Calculated properties

Within TPSS, neutral antisite Ta on the Nb sublattice (site 1 of 3) in orthorhombic TaNb5N6 (space group Pmm2, orthorhombic) (simulation box of 24 atoms) is found to have a theoretical E_gap (HOMO-LUMO) of 0.000 eV. The (100) surface of Ir2Co (space group Immm) (6.7 Å film) was studied in PBEsol, where its net magnetic moment μ equals 0.57 μ_B/atom. Within HSE06@PBE, corundum-type In2O3 (0001) (space group R-3c, rhombohedral) (film 9.7 angstroms in thickness) is found to have a theoretical band-gap energy of 2.86 eV. In the lab, bulk In2O3 (corundum (α), R-3c) shows an optical gap of 3.7 eV. A neutral Pd-on-Se antisite in PdSeS (space group P21/c) (24-atom cell, from the pure elements) was studied in SevenNet-l3i5 (machine-learned potential) (remark: doubtful: it includes the strain energy of another functional's geometry), where its defect formation enthalpy ΔHf equals 0.66 eV. Co4HfZrSi4 (space group P4/mmm) was studied in PBE, where its density of electronic states g(E) within roughly 0.4 eV on either side of the Fermi level equals 0.580 states/eV per atom, its modulus of rigidity (Hill average) equals 108.4 GPa, its Hill-averaged Young's modulus equals 272.8 GPa, its elastic stiffness constant C11 equals 306.6 GPa, its elastic stiffness constant C12 equals 123.3 GPa and its elastic stiffness constant C13 equals 126.5 GPa. trigonal MoP (space group P3m1, trigonal) was studied in PBE, where its length of lattice vector a equals 3.241 Å and its unit cell dimension c equals 3.195 Å. An isolated sheet of rhombohedral BaSnPCl (space group R3m, rhombohedral) (1 monolayer) was studied in HSE06, where its theoretical lowest direct band-gap energy E_dir equals 1.802 eV. TiTaGe2Si2 (space group F222) was studied in r²SCAN, where its length of lattice vector a equals 4.904 Å, its b-axis lattice constant equals 8.511 Å, its unit cell dimension c equals 8.669 Å, its crystal density equals 7.897 g/cc, its mean NN distance equals 2.572 Å and its closest atom–atom distance equals 2.552 Å. Within HSEsol, the (11-20) surface of InAl2NP2 (space group P3m1) (3.7 Å film) is found to have a valence band maximum below the vacuum level of 6.28 eV. Within r²SCAN+rVV10, tetragonal Ba2SnO4 (001) (space group I4/mmm, tetragonal) (film 20.2 angstroms in thickness) is found to have a theoretical lowest direct band-gap energy E_dir of 2.845 eV. A neutral Al interstitial in monoclinic GaAl7As8 (space group C2/m, monoclinic) (simulation box of 32 atoms) was studied in PBEsol, where its largest displacement magnitude among host-lattice atoms equals 0.473 Å. Within bond-order (force field), monoclinic Cd5Se2Te3 (space group Cm, monoclinic) is found to have a cell volume per atom of 31.3 Å3/atom. Within PBEsol, neutral antisite Ge on the Si sublattice (site 2 of 2) in monoclinic GeSi2N4 (space group Cc, monoclinic) (simulation box of 28 atoms) is found to have an average outward displacement of the defect's nearest neighbors of 0.090 Å and a largest displacement magnitude among host-lattice atoms of 0.095 Å. Within MACE-MPA-0 (machine-learned potential), cubic FeAl (110) (space group Pm-3m, cubic) (film 10.2 angstroms in thickness) is found to have a specific surface energy of 1.75 J/m2. S substituting for Se in SbSeI (space group Pnma) (1 in 8) was studied in PBE+D3(BJ), where its substitution energy E_sub equals -0.17 eV. Within PBEsol, a neutral Al vacancy (8-fold site) in orthorhombic IrCu2Al3 (space group Cmmm, orthorhombic) (simulation box of 24 atoms) is found to have an average outward displacement of the defect's nearest neighbors of -0.106 Å and a largest displacement magnitude among host-lattice atoms of 0.239 Å.